{"compound": "gaseous Ti(C5Me5)2(NH2)", "system": "from the crystal with space group P21/c, 4 formula units per primitive cell", "method": "r²SCAN on an unrelaxed geometry taken from a crystal", "energy of the S = 3/2 state relative to the S = 1/2 state [kJ/mol]": 338}
{"compound": "gaseous Cu(C4H2Cl6N3)2 (C4H2Cl6N3 has SMILES N=C(N=C([NH-])C(Cl)(Cl)Cl)C(Cl)(Cl)Cl)", "system": "from the crystal with space group P-1, 1 formula unit per primitive cell", "method": "r²SCAN on an unrelaxed geometry taken from a crystal", "energy of the S = 3/2 state relative to the S = 1/2 state [kJ/mol]": 307}